Calculations on the etch step (*O)3Si(OH) + HF(g) + H2O(g) → (*O)3SiF + H2O(g) + H2O(g) (HF replacing OH, with H2O as the proton's relay) on OH-terminated α-cristobalite SiO2(101) (4.9 single silanols/nm²) (A = 1.63 nm² per surface cell) with RPBE//r2SCAN+rVV10 (remark: r2SCAN+rVV10 missed its lab check on barriers; a lower path may exist) yield an activation barrier (from the adsorbed state) of 1.11 eV, a transition-state energy (relative to the separated reactants) of 0.40 eV, a reverse barrier (from the adsorbed products) of 1.36 eV and an overall barrier (largest rise from any state to a later one, desorption included) of 1.11 eV. With HISS, we obtain for a H interstitial adjacent to a Ge dopant on a Si site (H_i–Ge_Si) in 4H-SiC (Si k-site, spin moment 0 μB at q = +1, 1 μB at q = 0, not the ground-state structure at q = +1 but a metastable one) (remark: one charge is never the lowest (negative U); this method missed its lab check) a transition level above valence band (+1/0) of 2.75 eV and a transition level below conduction band (+1/0) of 0.93 eV. With DFT-r2SCAN, we obtain for a Zn atom (neighbours O at 1.95, 1.98, 1.99 and 2.07 Å; nearest metal Zn at 2.81 Å; 2.43 Å from the defect) at interstitial H (charge +1; as a hydroxyl; nearest metals Zn at 2.4 Å, Zn at 2.4 Å, Zn at 2.6 Å, In at 2.6 Å and In at 2.9 Å) in In-Zn-O in the amorphous phase (In:Zn at. ratio 1:3) (remark: such values missed their lab check; a learned potential made the glass; the sign means little, as η is near 1) a quadrupole coupling C_Q of ⁶⁷Zn of 24.0 MHz and a field-gradient asymmetry η of 0.88. With DFT-HSE06, we obtain for a C interstitial adjacent to a substitutional Bi atom (C_i–Bi_Si) in Si (total spin moment of 1 μB in the 0 charge state and 0 μB in the -1 charge state) (remark: such values missed their lab check) a relaxation energy (charge 0, from the geometry of charge -1) of 0.10 eV, a Huang Rhys factor (charge 0, from the geometry of charge -1) of 3.7, an effective phonon energy (charge 0, along the 0/-1 configuration coordinate) of 27 meV, a relaxation energy (charge -1, from the geometry of charge 0) of 0.10 eV, a Huang Rhys factor (charge -1, from the geometry of charge 0) of 3.6 and an effective phonon energy (charge -1, along the 0/-1 configuration coordinate) of 27 meV. Calculations on W-site In in amorphous Ta40W35Si25 (mean across local environments, one per site) with PBEsol on r2SCAN geometries (remark: not checked against measurements; a learned potential made the glass; only 2 sites gave a value) yield a substitution energy (against bulk In and bulk W) of 1.26 eV. Calculations on an O vacancy with added N near the interface of Al2O3 on 4H-SiC(0001) (0.8 Å into the amorphous Al2O3 from interface 1, the Si face, (0001), of 4H-SiC against Al2O3) with TASK (remark: one site in one model; shallow levels aren't counted; includes a wider rearrangement of the stack) yield a stable charge with the Fermi level at the VBM of 4H-SiC of 0.00 e and a stable charge with the Fermi level at the CBM of 4H-SiC of -1 e. With DFT-r2SCAN, we obtain for a Ga atom (bonded to 4 O; 3.74 Å from the defect) at an O vacancy with one H 2.4 Å away (charge -1; as H on metal; the missing O was bonded to 4 Zn; the metals nearest to the vacant site are Zn at 1.6 Å, Zn at 1.6 Å, Zn at 1.8 Å, Zn at 2.3 Å and Zn at 3.2 Å) in Ga-Zn-O in the amorphous phase (Ga:Zn at. ratio 1:5) (remark: such values missed their lab check; a learned potential made the glass; the structure isn't a minimum in HSE06; it may ionize in a larger cell; metals trap two of the electrons, and in HSE06 such forms are almost never as stable as charge +1) a quadrupole coupling C_Q of ⁷¹Ga of 21.9 MHz and a field-gradient asymmetry η of 0.76. Calculations on substitutional As on the C site at the (111) intrinsic stacking fault in C (Fd-3m) (q = 0, including its carrier, as in heavily doped material) with r2SCAN (VASP) (remark: not checked against measurements) yield a segregation energy (on the site nearest the fault plane, negative if bound) of -0.253 eV.